Simulation summary

Within PBE, monoclinic HfGeSiSe6 in P2 is found to have a CBM effective mass of 0.49 m₀.

Ca2PBr in P-6m2 was studied in PBEsol (remark: doubtful), where its CBM effective mass equals 0.29 m₀.